Simulation summary

We ran GGA-PBEsol on Al5 As4 In1 P2 in No. 156 and found that its computed bandgap energy is 0.6 eV.